MS2 predicts that hexagonal molybdenum monophosphide has an electronic density of states near the Fermi level (within about 0.2 eV) of 0.382 states/eV per atom and an average vF of 6.240 10⁵ m/s.

r2SCAN+D3(BJ) predicts that MgCd2SnO4 in Amm2 (+2% uniaxial strain along [010]) has an electron effective mass of 0.40 m_0.